| Compound | Space group | Method | Remark | Formation energy per atom [eV atom⁻¹] |
|---|---|---|---|---|
| ZrNbSiGe | Pmm2 | GGA-PBEsol | doubtful: it includes the strain energy of another functional's geometry | -0.49 |
| SnSi₇C₈ | P3m1 | GGA-PBE | - | -0.06 |